First-principles data

An H on metal at an O vacancy holding one H (charge -1; with two electrons trapped on metals) in amorphous InGaZnO4 quenched at 3 K/ps was studied in HSE06 on r2SCAN geometries (remark: such values missed their lab check, which had only other elements; a learned potential made the glass; some sites may ionize in a larger cell; some sites include a lasting rearrangement of the glass; most sites are probably less stable than at charge +1), where its mean abs(C_Q) of ²H over 7 sites coordinated by 1 In and 1 Zn equals 0.053 MHz, its mean abs(C_Q) of ²H over 3 sites coordinated by 1 In and 2 Zn equals 0.050 MHz and its size of the quadrupole coupling C_Q of ²H, mean over the 3 sites where it's bonded to 2 Zn equals 0.060 MHz.
Within r²SCAN, an H on metal at an O vacancy holding one H (charge +1) in amorphous oxide of In and Ga in the atomic ratio 2:1 (remark: such values missed their lab check, which had only other elements; a learned potential made the glass; some sites aren't minima in HSE06; some sites include a lasting rearrangement of the glass) is found to have a mean magnitude of the ²H quadrupolar coupling constant C_Q over 24 sites of 0.052 MHz, a lower end of the range of ²H C_Q magnitudes at 24 sites of 0.028 MHz, a ²H quadrupole coupling e²qQ/h (C_Q), largest magnitude among 24 sites of 0.079 MHz, a spread (1 s.d.) in the absolute value of the nuclear quadrupole coupling constant C_Q of ²H among 24 sites of 0.016 MHz, a size of the quadrupole coupling C_Q of ²H, mean over the 5 sites where it's bonded to 2 In of 0.050 MHz and a mean abs(C_Q) of ²H over 4 sites coordinated by 2 In and 1 Ga of 0.047 MHz.